Calculated properties

* a-Ga-Zn-O (cation ratio Ga:Zn = 1:5), Zn atom (bonded to 5 O; 2.89 Å from the defect) at interstitial H (charge -1; as H on metal; nearest metals Zn at 1.6 Å, Zn at 1.7 Å, Zn at 2.7 Å, Zn at 2.9 Å and Zn at 3.0 Å): r2SCAN (remark: not checked against measurements; a learned potential made the glass; usually not the lowest form at this charge; includes a lasting rearrangement of the glass; without the cell's charged background, about 0.2 eV higher per unit of positive charge; with the core hole its sign may differ) initial-state contribution to the Zn 1s binding energy shift from the average over Zn atoms in the defect-free film 0.28 eV, ΔE_B(Zn 1s, initial state) with respect to the same site in the defect-free cell 0.18 eV